DFT results

Within DFT-r2SCAN, cubic Mn2RhGe in F-43m is found to have a plasma frequency of 4.37 eV, an rms Fermi velocity ⟨v_F²⟩^(1/2) of 5.01 ×10⁵ m/s, a product of resistivity and mean free path of 13.1 ×10⁻¹⁶ Ω m² and a spin polarization of the current of -12 %.